Relaxed structures from a DFT study of an adatom of N on free-standing monolayer 1T-ZrS2

They can include metastable forms and reference structures, such as a clean host or a free molecule. Learned potentials proposed many of the starting structures, and made any amorphous part.

A slab (NS72Zr36, charge +2, net moment 1 μB), relaxed in r2SCAN+rVV10:
109
Lattice="22.0701 0 0 -11.035 19.1132 0 0 0 19" pbc="T T F"
S 1.856 1.131 7.637
S 20.187 1.138 7.616
S 11.009 16.849 7.607
S 16.476 1.085 7.731
S -7.328 16.966 7.707
S 5.566 1.124 7.798
S 18.323 4.29 7.829
S 3.819 4.363 7.792
S 12.843 13.725 7.845
S -5.516 13.753 7.836
S 7.353 16.931 7.753
S -3.652 16.985 7.798
S 3.661 16.979 7.836
S 9.212 1.105 7.865
S 12.858 1.085 7.861
S -0.019 4.178 7.903
S 11.013 4.294 7.942
S 14.656 4.286 7.881
S -1.841 7.399 7.935
S 16.543 7.421 7.942
S -3.677 10.575 7.915
S 0.009 10.584 7.932
S 14.691 10.581 7.931
S -1.825 13.77 7.872
S 1.851 13.77 7.905
S 5.536 13.763 7.927
S 9.181 13.812 7.944
S 0.006 16.986 7.851
S 7.374 4.302 7.952
S 1.863 7.42 7.967
S 5.537 7.455 8.016
S 9.188 7.464 8.028
S 12.845 7.451 7.98
S 3.701 10.598 7.983
S 7.368 10.628 8.022
S 11.008 10.621 8.001
Zr 11.043 19.004 8.759
Zr 18.308 0.004 8.988
Zr 2.075 3.299 9.007
Zr -9.154 15.899 9.139
Zr -7.33 19.096 9.114
Zr 20.074 3.19 9.164
Zr -5.497 15.908 9.2
Zr -3.667 19.092 9.231
Zr 12.851 3.19 9.342
Zr 16.472 3.205 9.268
Zr -7.351 12.732 9.309
Zr -3.673 12.727 9.307
Zr -0.004 12.733 9.348
Zr -1.834 15.912 9.276
Zr 1.826 15.913 9.296
Zr 5.488 15.928 9.257
Zr 9.185 15.959 9.285
Zr -0.016 19.105 9.291
Zr 3.631 19.1 9.273
Zr 5.613 3.174 9.363
Zr 9.222 3.193 9.369
Zr -0.003 6.344 9.355
Zr 11.03 6.387 9.447
Zr 14.687 6.389 9.389
Zr 18.368 6.395 9.391
Zr -1.837 9.542 9.366
Zr 1.827 9.558 9.39
Zr 12.866 9.569 9.429
Zr 16.543 9.561 9.369
Zr 3.671 12.742 9.382
Zr 7.358 12.763 9.432
Zr 11.033 12.756 9.399
Zr 3.714 6.447 9.456
Zr 7.373 6.389 9.473
Zr 5.537 9.589 9.459
Zr 9.201 9.573 9.487
N 9.286 18.155 10.061
S -9.295 18.102 10.437
S 18.338 2.028 10.592
S 3.589 2.097 10.596
S -5.577 18.061 10.62
S 5.609 18.107 10.621
S 14.719 2.096 10.73
S -1.847 5.18 10.736
S 1.847 5.151 10.707
S -7.377 14.927 10.656
S -3.706 14.887 10.7
S -0.01 14.88 10.748
S 11.051 15.009 10.7
S -1.863 18.045 10.71
S 1.848 18.052 10.728
S -0.38 1.617 10.845
S 7.349 2.067 10.768
S 11.037 2.092 10.779
S 5.509 5.262 10.842
S 12.885 5.28 10.829
S 16.545 5.25 10.777
S -0.009 8.439 10.81
S -3.679 8.476 10.817
S 14.724 8.494 10.836
S -5.52 11.703 10.77
S -1.851 11.677 10.779
S 1.826 11.687 10.814
S 12.893 11.735 10.817
S 3.694 14.915 10.754
S 7.387 14.991 10.76
S 9.204 5.277 10.868
S 3.66 8.499 10.882
S 7.353 8.508 10.912
S 11.051 8.505 10.895
S 5.512 11.727 10.867
S 9.209 11.744 10.876
S 9.653 18.963 11.393

A slab (NS72Zr36, net moment 1 μB), relaxed in r2SCAN+rVV10:
109
Lattice="22.0701 0 0 -11.035 19.1132 0 0 0 19" pbc="T T F"
S 5.54 1.098 7.607
S 9.193 1.068 7.614
S 12.882 1.064 7.612
S 7.35 4.243 7.629
S 11.037 4.248 7.615
S 14.724 4.242 7.622
S 18.405 4.239 7.65
S -1.837 7.423 7.618
S 1.829 7.427 7.608
S 5.521 7.43 7.605
S 9.2 7.43 7.609
S 12.875 7.43 7.614
S 16.556 7.426 7.612
S -3.681 10.615 7.595
S -0.003 10.617 7.592
S 3.676 10.621 7.591
S 7.361 10.618 7.604
S 11.035 10.626 7.625
S 14.709 10.617 7.61
S -5.529 13.807 7.606
S -1.842 13.807 7.583
S 1.839 13.809 7.591
S 5.517 13.818 7.609
S 9.204 13.814 7.649
S 12.855 13.767 7.6
S -3.686 17.002 7.608
S 0.002 16.995 7.594
S 3.689 16.993 7.617
S 16.568 1.056 7.651
S 0.003 4.237 7.656
S 3.676 4.235 7.652
S -7.382 17.008 7.655
S 7.367 16.995 7.657
S 1.767 1.026 7.783
S 20.303 1.021 7.806
S 11.03 17.073 7.778
Zr 11.055 0.003 9.038
Zr 3.761 0.079 8.986
Zr 3.665 6.38 9.038
Zr 7.362 6.381 9.048
Zr -5.509 9.539 9.038
Zr 9.189 9.547 9.046
Zr -1.838 9.554 9.04
Zr 1.837 9.558 9.034
Zr 5.511 9.561 9.032
Zr -3.671 12.742 9.023
Zr 0.003 12.741 9.027
Zr 3.676 12.745 9.033
Zr 7.342 12.75 9.039
Zr 12.845 15.817 8.977
Zr -1.835 15.924 9.024
Zr 1.841 15.929 9.039
Zr 18.418 0.008 9.119
Zr 1.826 3.194 9.121
Zr 5.529 3.228 9.115
Zr 9.205 3.19 9.061
Zr 12.882 3.183 9.054
Zr 16.559 3.183 9.081
Zr 20.238 3.16 9.115
Zr -3.666 6.358 9.07
Zr -0.008 6.369 9.08
Zr 11.043 6.367 9.058
Zr 14.721 6.366 9.054
Zr 12.876 9.547 9.058
Zr -7.331 12.712 9.07
Zr 11.004 12.711 9.109
Zr -5.519 15.928 9.06
Zr 5.515 15.937 9.08
Zr 9.18 15.935 9.118
Zr -3.639 19.107 9.076
Zr 3.696 19.111 9.069
Zr -10.968 19.075 9.476
S 3.709 2.105 10.532
S 7.375 2.124 10.51
S 11.04 2.119 10.492
S 14.703 2.124 10.507
S -1.845 5.349 10.529
S 5.519 5.338 10.511
S 9.197 5.315 10.495
S 12.876 5.309 10.495
S 16.548 5.319 10.508
S 1.854 5.353 10.522
S -3.678 8.511 10.489
S 0.001 8.517 10.489
S 3.677 8.508 10.478
S 7.35 8.5 10.487
S 11.031 8.493 10.493
S 14.72 8.494 10.491
S -5.503 11.678 10.486
S -1.84 11.689 10.47
S 1.834 11.685 10.472
S 5.506 11.677 10.477
S 9.174 11.666 10.508
S 12.884 11.666 10.505
S 7.329 14.832 10.521
S 11.068 14.85 10.526
S -7.36 14.852 10.481
S -3.672 14.863 10.475
S -0.006 14.864 10.469
S 3.66 14.855 10.489
S -1.827 18.04 10.489
S 1.827 18.044 10.488
S 5.48 18.038 10.53
S -5.506 18.061 10.487
S 18.369 2.139 10.554
S 0.008 2.294 10.634
S 9.055 17.961 10.633
S -8.957 17.913 10.762
N -10.254 18.671 11.417

A slab (NS72Zr36, net moment 1 μB), relaxed in r2SCAN+rVV10:
109
Lattice="22.0701 0 0 -11.035 19.1132 0 0 0 19" pbc="T T F"
S 1.879 1.085 7.569
S 5.541 1.059 7.621
S 3.688 4.27 7.624
S 9.218 1.064 7.677
S 12.902 1.064 7.746
S 20.092 1.091 7.7
S -0.034 4.263 7.664
S 7.387 4.265 7.655
S 11.071 4.26 7.724
S -1.87 7.433 7.736
S 1.826 7.447 7.679
S 5.53 7.451 7.681
S 9.225 7.458 7.725
S -3.697 10.607 7.749
S -0.015 10.617 7.718
S 3.678 10.635 7.716
S 7.372 10.64 7.749
S -5.532 13.776 7.734
S -1.847 13.79 7.717
S 1.844 13.806 7.741
S 10.99 16.854 7.7
S -7.36 16.952 7.662
S -3.672 16.971 7.676
S 0.016 16.98 7.713
S 14.755 4.235 7.793
S 18.356 4.251 7.779
S 12.898 7.447 7.775
S 16.55 7.431 7.784
S 14.711 10.616 7.783
S 11.045 10.659 7.794
S 5.52 13.848 7.804
S 12.859 13.77 7.778
S 3.719 16.969 7.802
S 16.663 1.007 7.906
S 9.203 13.926 7.906
S 7.371 16.997 7.985
Zr 10.952 19.065 8.924
Zr 3.65 0.004 9.045
Zr 1.829 3.158 9.046
Zr 5.515 3.183 9.045
Zr 7.353 0.003 9.089
Zr -1.816 3.167 9.146
Zr 9.2 3.183 9.115
Zr 0.004 6.366 9.134
Zr 3.679 6.365 9.094
Zr 7.357 6.376 9.116
Zr 1.842 9.554 9.143
Zr -5.52 15.932 9.131
Zr -1.84 15.931 9.139
Zr -9.2 15.957 9.143
Zr 0.014 19.111 9.147
Zr 12.887 3.177 9.191
Zr 11.041 6.374 9.179
Zr 14.724 6.362 9.228
Zr 18.395 6.354 9.225
Zr -1.841 9.552 9.176
Zr 5.523 9.57 9.15
Zr 9.195 9.571 9.193
Zr 12.872 9.57 9.228
Zr 16.549 9.554 9.224
Zr -3.683 12.742 9.174
Zr 0.002 12.743 9.16
Zr 3.685 12.738 9.194
Zr 7.376 12.784 9.209
Zr 14.701 12.753 9.224
Zr 1.839 15.935 9.192
Zr 3.724 19.109 9.207
Zr 16.575 3.142 9.26
Zr 11.009 12.783 9.26
Zr 5.512 15.925 9.351
Zr 9.205 16.088 9.532
Zr 7.501 19.04 9.531
N 9.517 18.236 10.112
S 0.044 2.084 10.491
S 3.68 2.124 10.491
S 7.337 2.129 10.526
S 1.857 5.283 10.526
S 5.514 5.288 10.528
S -9.207 18.108 10.49
S -5.53 18.079 10.523
S 11.011 2.122 10.592
S -1.799 5.306 10.608
S 9.177 5.297 10.577
S 12.86 5.303 10.639
S -3.663 8.502 10.647
S 0.012 8.483 10.591
S 3.674 8.47 10.566
S 7.344 8.473 10.594
S 11.024 8.484 10.64
S 5.493 11.642 10.625
S -5.503 11.69 10.646
S -1.838 11.681 10.61
S 1.821 11.659 10.606
S -7.338 14.902 10.606
S -3.682 14.882 10.588
S -0.028 14.861 10.604
S 1.794 18.049 10.622
S -1.862 18.06 10.562
S 14.694 2.126 10.668
S 18.464 2.179 10.733
S 16.56 5.316 10.678
S 14.714 8.495 10.666
S 9.189 11.662 10.669
S 12.885 11.683 10.678
S 3.606 14.825 10.681
S 11.121 14.901 10.732
S 7.272 14.752 10.771
S 5.376 18.035 10.77
S 8.606 17.71 11.431

A slab (NS72Zr36, net moment 1 μB), relaxed in r2SCAN+rVV10:
109
Lattice="22.0701 0 0 -11.035 19.1132 0 0 0 19" pbc="T T F"
S 9.186 13.703 7.745
S 12.886 13.702 7.745
S 0 4.295 7.791
S -1.857 7.467 7.84
S 1.857 7.467 7.839
S 11.035 10.521 7.825
S 11.035 17.031 7.79
S 1.873 1.066 7.863
S 20.197 1.067 7.863
S 3.744 4.257 7.884
S 18.325 4.257 7.886
S 5.548 7.424 7.882
S 9.203 7.37 7.91
S 12.868 7.37 7.91
S 16.523 7.424 7.885
S -3.686 10.644 7.88
S 3.686 10.645 7.879
S 7.355 10.588 7.857
S 14.716 10.587 7.858
S 0 10.664 7.883
S -5.511 13.833 7.889
S -1.839 13.848 7.932
S 1.839 13.848 7.931
S 5.511 13.834 7.89
S -7.363 17.041 7.922
S 7.364 17.041 7.924
S 9.179 1.043 8.044
S 12.892 1.044 8.046
S 5.526 1.066 7.979
S 16.543 1.067 7.979
S 7.369 4.204 7.988
S 11.035 4.194 8.011
S 14.701 4.205 7.99
S -3.685 17.029 8.003
S 0 17.017 8.013
S 3.685 17.03 8.004
Zr 9.239 15.803 9.096
Zr 12.833 15.802 9.094
Zr -1.834 3.244 9.238
Zr 1.833 3.245 9.238
Zr 11.036 12.654 9.221
Zr 0 0.097 9.302
Zr 3.715 0.086 9.323
Zr 18.352 0.088 9.321
Zr -3.67 6.396 9.302
Zr 0 6.416 9.262
Zr 3.671 6.396 9.299
Zr -5.514 9.547 9.311
Zr 5.514 9.548 9.31
Zr 9.192 9.521 9.305
Zr 12.878 9.521 9.306
Zr -1.84 9.582 9.304
Zr 1.841 9.582 9.303
Zr 7.343 12.703 9.293
Zr 14.728 12.702 9.292
Zr -3.683 12.753 9.339
Zr 3.683 12.752 9.339
Zr 5.516 3.227 9.443
Zr 16.553 3.229 9.446
Zr 7.359 6.37 9.373
Zr 11.035 6.351 9.401
Zr 14.71 6.371 9.376
Zr 0 12.757 9.365
Zr -5.553 15.922 9.379
Zr -1.85 15.927 9.42
Zr 1.85 15.927 9.42
Zr 5.553 15.923 9.38
Zr 11.034 0.002 9.478
Zr 9.193 3.183 9.475
Zr 12.876 3.183 9.477
Zr -3.672 19.101 9.51
Zr 3.67 19.101 9.512
S 11.036 14.791 10.609
S 0 2.268 10.682
S -1.822 5.338 10.717
S 1.823 5.338 10.716
S -3.671 8.512 10.75
S 0.001 8.508 10.73
S 3.672 8.512 10.748
S 9.213 11.668 10.713
S 12.857 11.669 10.714
S -7.457 14.853 10.699
S 7.458 14.854 10.701
S 3.609 2.141 10.79
S 18.462 2.141 10.79
S 5.481 5.351 10.821
S 16.589 5.351 10.824
S 7.352 8.512 10.774
S 11.035 8.511 10.777
S 14.718 8.512 10.776
S -5.539 11.682 10.762
S -1.85 11.682 10.781
S 1.85 11.682 10.78
S 5.54 11.682 10.762
S -3.721 14.857 10.818
S 0 14.857 10.842
S 3.721 14.857 10.819
S -5.627 18.052 10.849
S 5.628 18.053 10.849
S 7.322 2.139 10.902
S 11.034 2.125 10.918
S 14.747 2.139 10.904
S 9.183 5.336 10.863
S 12.886 5.336 10.864
S -9.442 17.776 10.897
S 9.448 17.776 10.9
S -1.854 18.033 10.918
S 1.853 18.033 10.92
N 11.037 18.469 11.255

A slab (NS72Zr36, charge +1), relaxed in r2SCAN+rVV10:
109
Lattice="22.0701 0 0 -11.035 19.1132 0 0 0 19" pbc="T T F"
S 9.181 13.695 7.748
S 12.887 13.698 7.75
S -0.001 4.298 7.792
S 11.035 10.519 7.83
S 11.034 17.039 7.782
S 1.874 1.066 7.871
S 20.192 1.066 7.873
S 3.752 4.258 7.896
S 18.318 4.257 7.899
S 5.551 7.423 7.901
S 9.205 7.366 7.933
S 12.866 7.366 7.932
S 16.52 7.422 7.901
S -1.859 7.468 7.851
S 1.859 7.469 7.85
S -3.687 10.648 7.887
S 3.688 10.648 7.889
S 7.354 10.588 7.867
S 14.715 10.589 7.865
S 0 10.669 7.892
S -5.51 13.836 7.903
S 5.508 13.836 7.906
S -7.359 17.046 7.926
S 7.356 17.048 7.929
S 5.535 1.071 8.001
S 16.54 1.069 8.01
S 7.372 4.203 8.012
S 11.036 4.194 8.039
S 14.7 4.202 8.014
S -1.837 13.853 7.95
S 1.838 13.853 7.953
S -3.682 17.035 8.022
S 0.001 17.022 8.036
S 3.683 17.035 8.026
S 9.18 1.046 8.078
S 12.893 1.046 8.08
Zr 9.238 15.804 9.075
Zr 12.831 15.807 9.079
Zr -1.833 3.246 9.235
Zr 1.835 3.244 9.233
Zr 11.035 12.656 9.219
Zr -0.002 0.097 9.304
Zr 3.72 0.089 9.326
Zr 18.358 0.085 9.34
Zr -3.669 6.396 9.309
Zr 0.001 6.417 9.265
Zr 3.669 6.396 9.307
Zr -5.513 9.549 9.318
Zr 5.513 9.548 9.32
Zr 9.192 9.523 9.315
Zr 12.878 9.522 9.314
Zr -1.84 9.583 9.308
Zr 1.84 9.583 9.309
Zr 7.341 12.703 9.301
Zr 14.728 12.704 9.298
Zr -3.682 12.753 9.346
Zr 3.682 12.753 9.35
Zr 7.36 6.372 9.391
Zr 11.036 6.352 9.424
Zr 14.712 6.37 9.391
Zr 0 12.757 9.38
Zr -5.552 15.922 9.391
Zr -1.85 15.927 9.439
Zr 1.851 15.927 9.441
Zr 5.553 15.921 9.395
Zr 11.037 0.002 9.504
Zr 5.518 3.229 9.469
Zr 9.194 3.182 9.505
Zr 12.878 3.183 9.506
Zr 16.555 3.225 9.473
Zr -3.67 19.099 9.537
Zr 3.675 19.099 9.541
S 11.033 14.794 10.597
S 0.002 2.265 10.681
S -1.82 5.335 10.714
S 1.821 5.335 10.713
S 0 8.505 10.734
S 9.216 11.671 10.712
S 12.854 11.672 10.711
S -7.466 14.855 10.699
S 7.467 14.853 10.7
S 3.601 2.136 10.796
S 18.472 2.138 10.803
S 5.478 5.354 10.831
S 16.592 5.355 10.832
S -3.671 8.511 10.755
S 3.67 8.51 10.756
S 7.353 8.513 10.786
S 11.036 8.515 10.789
S 14.718 8.514 10.785
S -5.541 11.682 10.763
S -1.852 11.68 10.784
S 1.851 11.679 10.786
S 5.541 11.681 10.766
S -3.725 14.852 10.83
S 3.724 14.852 10.834
S 7.319 2.137 10.927
S 11.035 2.122 10.946
S 14.751 2.137 10.931
S 9.182 5.339 10.88
S 12.888 5.339 10.881
S -0.001 14.853 10.859
S -9.451 17.769 10.895
S 9.442 17.769 10.89
S -1.854 18.029 10.938
S 1.853 18.029 10.939
S 5.632 18.047 10.863
S -5.634 18.05 10.856
N 11.029 18.459 11.252

A slab (NS72Zr36, charge +1), relaxed in r2SCAN+rVV10:
109
Lattice="22.0701 0 0 -11.035 19.1132 0 0 0 19" pbc="T T F"
S 16.44 1.146 7.589
S 9.213 13.667 7.581
S 7.369 16.999 7.567
S 18.382 4.259 7.736
S 16.536 7.432 7.748
S -3.667 10.623 7.747
S 14.706 10.602 7.744
S -5.501 13.824 7.748
S 1.837 13.804 7.728
S 5.526 13.768 7.688
S 12.88 13.791 7.727
S 3.651 17.018 7.693
S 20.334 1.031 7.78
S 9.182 1.075 7.829
S 12.853 1.082 7.777
S 0.035 4.242 7.793
S 11.015 4.245 7.829
S 14.685 4.252 7.771
S -1.815 7.435 7.754
S 1.858 7.418 7.804
S 5.521 7.412 7.825
S 9.185 7.413 7.824
S 12.851 7.417 7.783
S 0.014 10.617 7.761
S 3.689 10.597 7.765
S 7.363 10.589 7.767
S 11.027 10.59 7.762
S -1.832 13.817 7.76
S -7.342 17.024 7.788
S -3.679 17.015 7.803
S -0.012 17.012 7.769
S 11.061 17.096 7.773
S 1.806 1.043 7.939
S 5.506 1.07 7.867
S 3.68 4.233 7.868
S 7.342 4.237 7.864
Zr 18.24 0.109 8.804
Zr 9.214 15.746 8.796
Zr 5.525 15.931 9.047
Zr 11.005 0.002 9.234
Zr -1.842 3.199 9.172
Zr 16.531 3.252 9.199
Zr -3.663 6.39 9.158
Zr 0.004 6.371 9.231
Zr 14.705 6.389 9.207
Zr 5.505 9.53 9.227
Zr 9.196 9.541 9.244
Zr 12.885 9.54 9.202
Zr -5.506 9.563 9.175
Zr -1.833 9.561 9.195
Zr 1.838 9.556 9.216
Zr -7.333 12.745 9.15
Zr -3.671 12.745 9.192
Zr -0.003 12.74 9.194
Zr 3.669 12.744 9.155
Zr 7.32 12.69 9.173
Zr 11.081 12.69 9.188
Zr -9.185 15.918 9.164
Zr -5.515 15.931 9.225
Zr -1.84 15.926 9.216
Zr 1.837 15.918 9.158
Zr 3.614 19.107 9.184
Zr 3.668 0.001 9.303
Zr 1.835 3.176 9.305
Zr 5.514 3.184 9.33
Zr 9.188 3.185 9.292
Zr 12.861 3.193 9.253
Zr 3.668 6.36 9.284
Zr 7.352 6.365 9.288
Zr 11.025 6.365 9.269
Zr -3.693 19.109 9.285
Zr 10.996 19.089 9.436
S 18.366 2.003 10.509
S 10.918 14.904 10.502
S 7.452 14.958 10.455
S 5.648 18.084 10.461
S 14.741 2.102 10.629
S -1.87 5.308 10.629
S 16.567 5.31 10.634
S -3.679 8.495 10.62
S 14.725 8.504 10.64
S -5.52 11.682 10.616
S -1.832 11.685 10.634
S 1.86 11.705 10.628
S 5.527 11.721 10.628
S 9.192 11.715 10.618
S 12.88 11.694 10.625
S -7.374 14.839 10.622
S -3.672 14.853 10.649
S 0.031 14.87 10.629
S 3.741 14.901 10.558
S 1.878 18.036 10.636
S 7.367 2.111 10.74
S 11.052 2.109 10.699
S -0.074 2.234 10.725
S 1.819 5.337 10.715
S 5.513 5.326 10.738
S 9.203 5.315 10.724
S 12.895 5.315 10.681
S -0.006 8.508 10.652
S 3.677 8.524 10.684
S 7.353 8.518 10.692
S 11.049 8.513 10.675
S -9.137 17.928 10.722
S -5.505 18.018 10.712
S -1.816 18.033 10.687
S 3.67 2.118 10.756
S 9.025 17.932 11.033
N 10.335 18.699 11.433

A slab (NS72Zr36, charge +1), relaxed in HSE06:
109
Lattice="22.0655 0 0 -11.0328 19.1093 0 0 0 19" pbc="T T F"
S 0.002 4.293 7.8
S 11.033 10.511 7.832
S 9.181 13.694 7.756
S 12.886 13.694 7.755
S 11.034 17.035 7.802
S 1.876 1.06 7.897
S 20.194 1.059 7.89
S 3.751 4.255 7.906
S 18.315 4.257 7.901
S 5.551 7.421 7.903
S 9.204 7.364 7.938
S 12.863 7.363 7.937
S 16.515 7.42 7.901
S -1.856 7.466 7.851
S 1.858 7.466 7.852
S -3.686 10.647 7.886
S 3.688 10.647 7.889
S 7.354 10.588 7.869
S 14.712 10.587 7.867
S 0.002 10.668 7.891
S -5.509 13.837 7.908
S 5.51 13.836 7.91
S -7.362 17.048 7.947
S 7.363 17.044 7.943
S 5.54 1.075 8.011
S 16.523 1.076 8.003
S 7.372 4.202 8.021
S 14.693 4.202 8.019
S -1.836 13.852 7.952
S 1.839 13.852 7.954
S -3.681 17.035 8.031
S 0.001 17.021 8.042
S 3.682 17.034 8.031
S 9.18 1.048 8.088
S 12.887 1.048 8.088
S 11.034 4.193 8.05
Zr 9.243 15.797 9.09
Zr 12.826 15.796 9.089
Zr -1.831 3.241 9.234
Zr 1.832 3.241 9.241
Zr 11.034 12.65 9.211
Zr 0.001 0.085 9.335
Zr 3.733 0.1 9.331
Zr 18.331 0.101 9.316
Zr -3.666 6.396 9.3
Zr 0.001 6.415 9.263
Zr 3.667 6.395 9.302
Zr -5.51 9.546 9.309
Zr 5.512 9.546 9.312
Zr 9.191 9.52 9.311
Zr 12.877 9.52 9.311
Zr -1.839 9.582 9.299
Zr 1.841 9.581 9.301
Zr 7.34 12.699 9.299
Zr 14.727 12.698 9.296
Zr -3.681 12.752 9.34
Zr 3.683 12.752 9.344
Zr 7.36 6.373 9.389
Zr 11.033 6.351 9.426
Zr 14.707 6.373 9.388
Zr 0.001 12.755 9.373
Zr -5.553 15.92 9.392
Zr -1.849 15.923 9.435
Zr 1.851 15.922 9.437
Zr 5.555 15.92 9.393
Zr 11.034 0.003 9.505
Zr 5.519 3.235 9.472
Zr 9.193 3.184 9.511
Zr 12.874 3.184 9.511
Zr 16.548 3.236 9.468
Zr -3.664 19.095 9.542
Zr 3.665 19.095 9.541
S 11.034 14.774 10.595
S -0.002 2.271 10.682
S -1.821 5.336 10.703
S 1.821 5.338 10.706
S -3.669 8.51 10.739
S 0 8.506 10.72
S 3.67 8.51 10.742
S -5.537 11.678 10.75
S 9.215 11.667 10.701
S 12.853 11.666 10.7
S -7.461 14.847 10.694
S 7.463 14.849 10.695
S 3.606 2.14 10.796
S 18.46 2.138 10.787
S 5.477 5.358 10.824
S 16.59 5.357 10.821
S 7.35 8.513 10.775
S 11.034 8.516 10.781
S 14.718 8.513 10.773
S -1.851 11.677 10.769
S 1.851 11.676 10.772
S 5.54 11.677 10.753
S -3.722 14.847 10.82
S 0 14.848 10.847
S 3.724 14.848 10.822
S 5.63 18.051 10.849
S 7.32 2.139 10.924
S 11.034 2.122 10.943
S 14.749 2.139 10.922
S 9.18 5.341 10.875
S 12.888 5.341 10.875
S -9.459 17.743 10.915
S 9.461 17.745 10.917
S -5.624 18.048 10.854
S -1.85 18.023 10.932
S 1.852 18.023 10.932
N 11.035 18.424 11.245

A slab (NS72Zr36, charge +1), relaxed in HSE06:
109
Lattice="22.0655 0 0 -11.0328 19.1093 0 0 0 19" pbc="T T F"
S 16.43 1.153 7.515
S 9.214 13.652 7.519
S 7.383 17.001 7.524
S 5.532 13.767 7.63
S 3.657 17.015 7.629
S 12.85 1.08 7.705
S 0.035 4.231 7.744
S 14.68 4.252 7.697
S 18.385 4.252 7.675
S -1.811 7.429 7.683
S 1.857 7.412 7.738
S 12.845 7.417 7.708
S 16.534 7.429 7.673
S -3.666 10.623 7.67
S 0.016 10.615 7.686
S 3.691 10.596 7.698
S 7.361 10.588 7.706
S 11.022 10.587 7.699
S 14.701 10.604 7.674
S -5.504 13.825 7.684
S -1.832 13.815 7.686
S 1.841 13.802 7.657
S 12.875 13.795 7.678
S -7.351 17.023 7.746
S -3.685 17.011 7.739
S -0.011 17.007 7.698
S 20.349 1.011 7.77
S 5.494 1.065 7.817
S 9.175 1.073 7.76
S 3.671 4.224 7.816
S 7.333 4.233 7.799
S 11.009 4.243 7.756
S 5.517 7.409 7.76
S 9.179 7.412 7.757
S 11.051 17.115 7.772
S 1.782 1.027 7.934
Zr 18.217 0.126 8.731
Zr 9.217 15.714 8.734
Zr 5.529 15.931 8.98
Zr -1.841 3.196 9.12
Zr 16.521 3.262 9.124
Zr -3.66 6.39 9.079
Zr 14.7 6.39 9.123
Zr 12.884 9.535 9.124
Zr -5.504 9.562 9.089
Zr -1.832 9.559 9.11
Zr 1.837 9.554 9.137
Zr -7.329 12.743 9.081
Zr -3.67 12.742 9.111
Zr -0.002 12.738 9.112
Zr 3.669 12.743 9.081
Zr 7.317 12.677 9.112
Zr 11.086 12.677 9.127
Zr -9.185 15.916 9.123
Zr -1.84 15.923 9.137
Zr 1.838 15.914 9.08
Zr 3.605 19.106 9.111
Zr 10.999 0.002 9.154
Zr 9.184 3.183 9.214
Zr 12.855 3.194 9.173
Zr 0.004 6.369 9.162
Zr 3.664 6.356 9.214
Zr 7.349 6.361 9.215
Zr 11.02 6.362 9.189
Zr 5.501 9.524 9.155
Zr 9.193 9.535 9.174
Zr -5.515 15.928 9.163
Zr -3.696 19.104 9.214
Zr 3.665 -0.001 9.262
Zr 1.832 3.174 9.261
Zr 5.511 3.181 9.267
Zr 10.989 19.084 9.474
S 18.344 2.006 10.436
S 10.91 14.884 10.44
S 7.455 14.954 10.384
S 5.647 18.088 10.382
S 14.732 2.105 10.544
S 16.56 5.315 10.548
S -3.678 8.496 10.529
S -5.514 11.675 10.53
S -1.831 11.682 10.544
S 1.857 11.703 10.541
S 9.189 11.704 10.547
S 0.032 14.865 10.541
S 3.74 14.899 10.478
S 11.049 2.108 10.612
S -1.874 5.316 10.555
S 1.817 5.347 10.647
S 9.203 5.312 10.64
S 12.892 5.315 10.591
S -0.008 8.511 10.567
S 3.673 8.524 10.603
S 7.35 8.513 10.613
S 11.049 8.506 10.592
S 14.725 8.5 10.552
S 5.521 11.715 10.553
S 12.883 11.682 10.55
S -7.365 14.827 10.557
S -3.665 14.846 10.568
S -5.493 18.009 10.648
S -1.813 18.027 10.603
S 1.874 18.032 10.552
S 3.675 2.121 10.7
S 7.37 2.109 10.662
S -0.079 2.257 10.688
S 5.512 5.327 10.662
S -9.117 17.912 10.69
S 9.049 17.959 11.08
N 10.344 18.708 11.485
